Calculated properties

| compound | space group | case | functional | remark | result |
|---|---|---|---|---|---|
| amorphous-phase LaAlO3 | - | reaction Al-O + H2O → Al-OH + H-O of one molecule with one Al-O bond, at one 1.71 Å bond picked for a low transition state, with the attacked Al bonded to 4 O, and the leaving O to 1 Al and 2 La at angles of 128° and 130° to the bond | r2SCAN+rVV10 | a learned potential made the glass; other bonds change too; includes a lasting rearrangement of the glass | ΔE_ZPE (free gas + empty glass → pre-reactive complex) 0.13 eV |
| iridium oxide | P42/mnm | vacancy-mediated gold diffusion, on Ir's site, paired with a vacancy of Ir | optB86b-vdW on r2SCAN geometries | not checked against measurements; a structure wasn't relaxed in its final electronic state | binding energy of the solute–vacancy pair (positive values mean binding) 0.10 eV |
| HCHO* → CH2* + O* on Ru(0001) precovered with 11.8 O/nm² | - | 1.02 nm² cell | optB88-vdW//rev-vdW-DF2 | not checked against measurements | surface reaction energy ΔE, each adsorbate in its own cell 0.11 eV |
| m-Hf0.5Zr0.5O2 (111) slab in vacuum (P21/c, 6 cation layers) | - | Hf and Zr in alternate planes, bare, doped with 1 Ge for Hf per 49 Å² cell, dopants in the outermost cation layer | one-shot HSE06 on r2SCAN+rVV10 orbitals and geometries | not checked against measurements; includes a lasting rearrangement of the host; the k-mesh can miss a band edge | dopant-side surface ionization potential 8.19 eV; ionization energy I of the face farther from the dopants 7.81 eV; EA (surface nearest the dopants) 2.86 eV; electron affinity of the far surface 2.48 eV; computed energy band gap (counting any surface states) 5.3 eV |